PBEsol predicts that Sc2Pd2Sn (space group P4/mbm) (remark: without LO-TO splitting) has a highest zone-center phonon frequency of 246 cm⁻¹.